First-principles data

At the r2SCAN level, TiO<sub>2</sub> (titanium dioxide) (space group P4<sub>2</sub>/mnm) (rutile-type structure, uniaxial tension along [110], other stresses relaxed) (remark: not checked against measurements; in r2SCAN an instability sets in before the peak) shows an engineering tensile strain at the peak stress of 13.8 %.
According to PBEsol, BaSnO3 (space group Pm-3m) (cubic perovskite structure, in tension along [100], other stresses relaxed) (remark: not checked against measurements; in r2SCAN an instability sets in before the peak) has an engineering tensile strain at the peak stress of 22.5 %.
At the r2SCAN level, ZrSi<sub>2</sub> (zirconium disilicide) (space group Cmcm) (C49 (axes c < a < b), relaxed uniaxial tension in the [001] direction) (remark: not checked against measurements; in r2SCAN an instability sets in before the peak) shows an engineering tensile strain at the peak stress of 25 %.
At the PBEsol level, SiO<sub>2</sub> (silica) (space group P4<sub>1</sub>2<sub>1</sub>2) (α-cristobalite, uniaxial tension along [110], other stresses relaxed) (remark: not checked against measurements; in r2SCAN an instability sets in before the peak) shows an engineering tensile strain at the peak stress of 55 %.
At the RPBE level, IrAl3 (space group P63/mmc) (Na3As-type structure, in tension along [10-10], other stresses relaxed) (remark: not checked against measurements) shows an engineering tensile strain at the peak stress of 11.2 %.
At the RPBE level, ZnTe (space group F-43m) (in tension along [100], other stresses relaxed) (remark: not checked against measurements; in r2SCAN an instability sets in before the peak) shows an engineering tensile strain at the peak stress of 40 %.
According to PBEsol, Rh (rhodium) (space group Fm-3m) (tensile loading in the [211] direction, uniaxial stress state) (remark: not checked against measurements; in r2SCAN an instability sets in before the peak) has an engineering tensile strain at the peak stress of 15 %.
At the RPBE level, Ti2N (space group P42/mnm) (anti-rutile-type structure, in tension along [001], other stresses relaxed) (remark: not checked against measurements) shows an engineering tensile strain at the peak stress of 27.5 %.
At the PBEsol level, Si<sub>2</sub>N<sub>2</sub>O (disilicon dinitride oxide) (space group Cmc2<sub>1</sub>) (sinoite structure (lattice parameters c < b < a), tension along [100] under uniaxial stress) (remark: not checked against measurements; in r2SCAN an instability sets in before the peak; the crystal gives way abruptly) shows an engineering tensile strain at the peak stress of 31.2 %.
At the PBEsol level, HfB<sub>2</sub> (hafnium diboride) (space group P6/mmm) (AlB<sub>2</sub>-type crystal, [10-10] tensile test, cell otherwise free to relax) (remark: not checked against measurements) shows an engineering tensile strain at the peak stress of 12.5 %.